We ran r2SCAN-D4//ωB97X-D3(BJ) on the gas-phase dissociation Sn(nBu)Cl2 → SnCl2 + nBu (remark: not checked against measurements) and found that its 0 K bond dissociation energy is 0.83 eV.
We ran B2GP-PLYP-D3(BJ)//ωB97X-D3(BJ) on the gas-phase dissociation Ti(OEt)3 → Ti(OEt)2 + OEt (remark: not checked against measurements; a structure keeps a stray imaginary mode) and found that its 0 K bond dissociation energy is 4.65 eV.
When the gas-phase dissociation BCl → B + Cl is calculated with B2GP-PLYP-D3(BJ)//ωB97X-D3(BJ) (remark: not checked against measurements), the 0 K bond dissociation energy is 5.13 eV.
When the gas-phase dissociation HfMe(NMe2)2 → HfMe(NMe2) + NMe2 is calculated with r2SCAN-D4//ωB97X-D3(BJ) (remark: not checked against measurements; the spin-orbit correction may lower a closed shell slightly too much), the 0 K bond dissociation energy is 3.93 eV.
When the gas-phase dissociation Ru(MeCp)H → Ru(MeCp) + H is calculated with B2GP-PLYP-D3(BJ)//ωB97X-D3(BJ) (remark: not checked against measurements), the 0 K bond dissociation energy is 3.20 eV.
We ran PBE0-D3(BJ)//ωB97X-D3(BJ) on the gas-phase dissociation Si(OMe)3(OEt) → Si(OMe)3 + OEt (remark: not checked against measurements; a structure keeps a stray imaginary mode) and found that its 0 K bond dissociation energy is 5.00 eV.
When the gas-phase dissociation Hf(OMe)4(AsH3) → Hf(OMe)3(AsH3) + OCH3 is calculated with ωB97M-V//ωB97X-D3(BJ) (remark: not checked against measurements), the 0 K bond dissociation energy is 5.08 eV.
When the gas-phase dissociation In(OAc)3 → In(OAc)2 + OAc is calculated with PBE0-D3(BJ)//ωB97X-D3(BJ) (remark: not checked against measurements), the 0 K bond dissociation energy is 3.89 eV.